DFT results

rev-vdW-DF2 predicts that the band of the O-C stretch of CH3 bonded to O (mixed with the Hf-O stretch of O bonded to C and Hf; the higher in wavenumber of 2 such; one mode per cell) at the reacting site after the step O-Hf(OMe)3* + H2O → O-Hf(OH)(OMe)2* + MeOH (earlier: Hf(OMe)4 monomer binds at O-H and loses OMe as MeOH) on low-cristobalite SiO2(101) (single-silanol coverage: 4.9 nm⁻²) (1.6 nm² cell) (remark: not checked against measurements; the product may have lower forms) has an integrated IR absorption intensity per cell, polarised along the surface normal of 160 km/mol.